Computed values

* NbW3Rh4Ni8 in I4/mmm: hybrid DFT (HSE06) volume 13 Å³/atom
* Sr2VN3 in C2/c: hybrid DFT (HSE06) volume 16 Å³/atom
* Sn3Si2 in Imm2: DFT (PBEsol) volume 28 Å³/atom
* MnFe4Al3 in P4/mmm: PET-OMat-S (machine-learned potential) volume 12 Å³/atom
* CrTe3Se8 in P-3m1: rev-vdW-DF2 volume 25 Å³/atom
* Rb2OsO4 in I-42m: hybrid DFT (HSE06) volume 26 Å³/atom
* BaSr2Au3O6 in C2/m: WC volume 20 Å³/atom
* MoPd3Se8 in R-3: SevenNet-l3i5 (machine-learned potential) volume 20 Å³/atom